DFT results

Formula  Space group  Case  Functional  Remark  Substitution energy [eV]
Au2In intermetallic  No. 36  In-site Ge (Ge_{In}), on 1 of 12 sublattice sites  HSE06 hybrid DFT  -  0.9
β′-molybdenum trioxide  -  Mo-site Y (Y_{Mo}) (site 2 of 2), on 1 of 8 sublattice sites  DFT (PBEsol)  -  2.4
ScInN2  Pmc21  Zr substituting for Sc, 1 in 8  DFT (PBEsol)  doubtful  0.7
Al2SiO5  Pnnm  Cd substituting for Al (5-fold site), 1 in 8  r²SCAN+rVV10  -  8.2